| Formula | Symmetry | Theory | Bulk modulus B0 [GPa] |
|---|---|---|---|
| orthorhombic Al2ZrO5 | Pbam | r2SCAN meta-GGA | 163 |